Task: estimate the r²SCAN+U result for MnCaCl4 (Fdd2).
Answer: V/N 25.3 Å³ per atom

Task: estimate the GGA-PBE result for MgAg2F4 (Pbam).
Answer: computed E_g 1.24 eV

Q: What does HSE give for K2Ge4Se4S5 (P1)?
A: The computed E_g is 2.49 eV.

Task: estimate the GGA-PBE result for Gd2CSe (P6_3mc).
Answer: formation energy -1.07 eV atom⁻¹

Task: estimate the r²SCAN result for antiperovskite Sr3GeO (Pnma).
Answer: formation energy -1.60 eV atom⁻¹

Task: estimate the r²SCAN result for Ir4FeMn (Pmmm).
Answer: maximum local magnetic moment 3.42 Bohr magnetons, net magnetization 0.00 T, absolute value of the spin polarization at E_F 0.0 % and energy change from FM to the most stable non-FM ordering -71.1 meV per magnetic atom

Task: estimate the r²SCAN result for MgCaSiH (Pnma).
Answer: net spin moment 0.00 μB per atom

Task: estimate the r²SCAN+rVV10 result for GaNa3P2 (Ibam).
Answer: formation energy -0.53 eV atom⁻¹

Task: estimate the GGA-PBE result for TcCeSi2 (P2_1/m).
Answer: V/N 18.7 Å³ per atom

Task: estimate the r²SCAN+U result for CoCaO2 (I-42d).
Answer: net spin moment 0.00 μB per atom

Q: What does r²SCAN give for NiPI7 (P6_3)?
A: The net spin moment is 0.22 μB per atom.

Q: What does r²SCAN+rVV10 give for FeAgBa2S4 (P2_1/m)?
A: The net spin moment is 0.00 μB per atom.

Task: estimate the HSE result for In2SrTe2Cl2 (P3m1).
Answer: computed smallest valence-to-conduction band separation at the same k-point 1.91 eV

Task: estimate the r²SCAN result for Mg2CeSi2 (P4/mmm).
Answer: net spin moment 0.20 μB per atom

Q: What does r²SCAN give for Sr2GeTcO6 (P2/c)?
A: The computed E_g is 0.14 eV.

Q: What does r²SCAN give for Al3PSe3 (Pm)?
A: The volumetric mass density is 3.51 g/cm^3, the ΔE vs. competing phases is 16 meV/atom and the atomization energy per atom is 4.02 eV atom⁻¹.